Calculated properties

ordered Rb<sub>0.5</sub>Li<sub>0.5</sub>F in C2/c, #15, (001) surface plane, 3.9-Å-thick slab; GGA-PBEsol; computed band gap E<sub>g</sub>: 5.12 eV
manganese selenide in R-3m, #166, neutral Mn-on-Se antisite, 28-atom host supercell, Se-rich regime; TPSS (remark: doubtful: it includes the strain energy of another functional's geometry); formation enthalpy: 4.94 eV
polar orthorhombic hafnium oxide in Pca2<sub>1</sub>, #29; GGA-PBE; lattice parameter a: 5.287 Å; b: 5.073 Å; unit-cell parameter c: 5.101 Å; calculated density: 10.22 g/cm³; mean distance to the closest neighbouring atom: 2.082 Å; shortest interatomic distance: 2.054 Å; vs experiment: HfO2 (phase not stated): density 10.2 g/cm³
Au<sub>6</sub>CdZrSe<sub>4</sub>S<sub>2</sub> in P1, #1; PBE0@PBE; computed band gap E<sub>g</sub>: 1.65 eV
TaSnSe<sub>4</sub> in P-3m1, #164, neutral missing Sn atom, 24 atoms/cell; PBE+D3(BJ); mean outward displacement of first-shell atoms from the defect site: -0.118 Å; maximum host-atom displacement Δr<sub>max</sub>: 0.129 Å
ordered Na<sub>3.5</sub>Li<sub>0.5</sub>B<sub>2</sub>O<sub>5</sub> in P1, #1; MACE-MPA-0 (machine-learned potential); G<sub>Hill</sub>: 18.25 GPa; VRH Young's modulus: 48.41 GPa; highest Γ-point phonon frequency of the simulation cell: 1312 cm⁻¹; Na<sub>4</sub>B<sub>2</sub>O<sub>5</sub>–Li<sub>4</sub>B<sub>2</sub>O<sub>5</sub> mixing energy (C2/c endmembers as reference): 10.82 meV atom⁻¹; isotropic Poisson ratio (VRH): 0.326; polycrystalline longitudinal elastic wave velocity v<sub>l</sub>: 5.432 km/s
ruthenium ditelluride, thin (010)-oriented layer, thickness ≈ 13 Å, Se substituted for the outermost Te; GGA-PBE; IP: 4.83 eV
Y<sub>3</sub>Ti<sub>3</sub>Al<sub>2</sub>C<sub>2</sub> in P4mm, #99, neutral Ti interstitial, 30 atoms/cell; GGA-PBE; maximum host-atom displacement Δr<sub>max</sub>: 1.091 Å
tungsten ditelluride, Sb at the Te position in a sheet, biaxial strain ε<sub>∥</sub> = +1%, Sb doping level 12.5%; HSE (remark: doubtful); EA: 4.71 eV
TaVC<sub>2</sub> in R-3m, #166, (11-20) surface plane, 9.2-Å-thick slab; PET-MAD-S 1.6 (machine-learned potential); E<sub>surf</sub>: 3.50 J/m2
Sb4Se3Te3 in C2/m; GGA-PBEsol; lattice parameter a: 19.50 Å; b: 4.147 Å; unit-cell parameter c: 7.186 Å; calculated density: 6.370 g/cm³; mean distance to the closest neighbouring atom: 2.886 Å; angle between the a and c axes of the conventional cell: 96.61 °
Au<sub>3</sub>Sb<sub>4</sub>Sn<sub>2</sub> in P-3m1, #164; PBE+D3(BJ); mean density of states in a window of roughly ±0.4 eV centred on E<sub>F</sub>: 0.365 states/eV per atom